Computed values

Within HSE06, Au3F2H4Li3 in #8 (remark: doubtful: the cell and its end members may not have kept one structure) is found to have an excess enthalpy over a mechanical mixture of R-3m LiAuH2 and R-3m LiAuF2 of -61.22 meV per atom.